{"formula": "MgZnF4", "sg": "I41md", "xc": "PBEsol+D3(BJ)", "remark": "doubtful: it includes the strain energy of another functional's geometry", "MgF2–ZnF2 mixing energy (P42/mnm endmembers as reference) [meV per atom]": 1.994}